First-principles data

TaO(PO4) (space group Cc); DFT (r2SCAN); ΔE$_f$: -2.79 eV/atom
CsAlO$_2$ (space group #227); hybrid DFT (HSE06); theoretical bandgap: 6.14 eV